Calculated properties

gaseous NiF(dmamp), name: (1-dimethylamino-2-methyl-2-propoxo)fluoronickel by G0W0@ωB97X-D3(BJ)//ωB97X-D3(BJ) (remark: not checked against measurements) → binding energy of occupied level 37 counted down from the HOMO, degenerate levels counted once 17.2 eV, binding energy of occupied level 38 counted down from the HOMO, degenerate levels counted once 18.4 eV, binding energy of occupied level 39 counted down from the HOMO, degenerate levels counted once 18.5 eV, binding energy of occupied level 40 counted down from the HOMO, degenerate levels counted once 20.7 eV, binding energy of occupied level 41 counted down from the HOMO, degenerate levels counted once 22.5 eV, binding energy of occupied level 42 counted down from the HOMO, degenerate levels counted once 23.2 eV
gaseous NiF(iPr-amd), name: (N,N'-diisopropylacetamidinato)fluoronickel by G0W0@ωB97X-D3(BJ)//ωB97X-D3(BJ) (remark: not checked against measurements) → binding energy of occupied level 37 counted down from the HOMO, degenerate levels counted once 16.6 eV, binding energy of occupied level 38 counted down from the HOMO, degenerate levels counted once 17.0 eV, binding energy of occupied level 39 counted down from the HOMO, degenerate levels counted once 17.1 eV, binding energy of occupied level 40 counted down from the HOMO, degenerate levels counted once 17.7 eV, binding energy of occupied level 41 counted down from the HOMO, degenerate levels counted once 19.0 eV, binding energy of occupied level 42 counted down from the HOMO, degenerate levels counted once 20.4 eV
gaseous Co(NH2)(cod), name: amido(1,5-cyclooctadiene)cobalt by G0W0@ωB97X-D3(BJ)//ωB97X-D3(BJ) (remark: not checked against measurements) → binding energy of occupied level 37 counted down from the HOMO, degenerate levels counted once 24.5 eV, binding energy of occupied level 38 counted down from the HOMO, degenerate levels counted once 26.1 eV
gaseous Cu(OH)(Me-amd), name: (N,N'-dimethylacetamidinato)(hydroxo)copper by G0W0@ωB97X-D3(BJ)//ωB97X-D3(BJ) (remark: not checked against measurements) → binding energy of occupied level 37 counted down from the HOMO, degenerate levels counted once 29.4 eV